| formula | symmetry | method | total magnetic moment per atom [Bohr magnetons per atom] |
|---|---|---|---|
| F5 Fe2 Na1 O1 | Imm2, orthorhombic | r2SCAN+U | 0.00 |
| Co1 Li2 O4 Sn1 | P2/m, monoclinic | r2SCAN+U | 0.00 |
| Ni1 O8 Rb1 S2 | P-3, trigonal | r2SCAN+U | 0.00 |
| alpha-sodium metaaluminate | - | r2SCANh | 0.00 |
| antiperovskite Sr3SbN | Pm-3m, cubic | r2SCAN+rVV10 | 0.00 |
| Cl1 I2 Mo1 | Amm2, orthorhombic | r2SCAN+rVV10 | 0.00 |
| MnGaF5 | C2/c | r2SCAN+U+rVV10 | 0.00 |
| Sr3Sc2O5Br2 | I4/mmm | r2SCAN+rVV10 | 0.00 |